DFT results

amorphous InGaZnO4 of low density (5.24 g/cm³), In atom (bonded to 6 O; to 5 O without the defect; 2.85 Å from the defect) at interstitial H (charge -1; as a hydroxyl; nearest metals Zn at 2.5 Å, Ga at 2.7 Å, In at 2.9 Å, Ga at 3.3 Å and Ga at 3.6 Å) by r2SCAN meta-GGA (remark: not checked against measurements; a learned potential made the glass; metals trap two of the electrons, and in HSE06 such forms are almost never as stable as charge +1; includes a lasting rearrangement of the glass; without the cell's charged background, about 0.2 eV higher per unit of positive charge; with the core hole its sign may differ) → initial-state In 1s binding energy relative to the average for indium in the defect-free film -0.06 eV, change in the atom's initial-state In 1s binding energy on introducing the defect -0.26 eV